Calculated properties

When a (10-10) film of Co (about 11 Å thick) is calculated with LDA (VWN), the net magnetization is 1.65 μB/atom.
We ran GGA-PBEsol on a (001) film of CrB (about 9 Å thick) and found that its net magnetization is 0.19 μB/atom.